Calculated properties

Task: estimate the r2SCAN result for Co substituting for Ni at the Σ3 (112)[1-10] symmetric tilt grain boundary in CsCl-type NiAl (1.24 solute atoms per nm²) (remark: not checked against measurements; the solute's site lies off the boundary plane).
Answer: segregation energy from the same sort of site in bulk NiAl (negative if bound) (most stable site) -0.04 eV

Q: What does scalar-relativistic LDA give for the Ne + Al system (two neutral atoms in free space) (lowest potential curve found, separated-atom asymptote set to zero) (remark: not checked against measurements)?
A: The interaction energy (1.5 Å apart) is 2.987 eV, the interaction energy (1.6 Å apart) is 2.035 eV, the interaction energy (1.8 Å apart) is 0.984 eV, the interaction energy (2 Å apart) is 0.467 eV, the interaction energy (2.2 Å apart) is 0.197 eV and the interaction energy (2.4 Å apart) is 0.057 eV.